## Si(100)-(2×1), with one NH2 and one H on each dimer, and every NH2 on the same side of the row, reaction N-H* + BCl3 → N-BCl2* + HCl (first ligand exchange), 1.18 nm² cell
r²SCAN+rVV10 results
final length of the B-N bond formed in the reaction: 1.39 Å

## β-Si$_{3}$N$_{4}$(0001) terminated with 6.0 NH$_{2}$ and 6.0 NH groups per nm², reaction N-BCl2* + NH3 → N-BCl(NH2)* + HCl (co-reactant's ligand exchange; following N-H* + BCl3 → N-BCl2* + HCl; the grafted B is bonded to one NH of the surface), 1.50 nm² cell
r²SCAN+rVV10 results
B–N distance for the bond formed in the reaction, in the product: 1.40 Å

## AlN(10-10), with one NH2 on each top Al and one H on each top N, reaction N-H* + BCl3 → N-BCl2* + HCl (first ligand exchange), 0.93 nm² cell
r²SCAN+rVV10 results
final length of the B-N bond formed in the reaction: 1.38 Å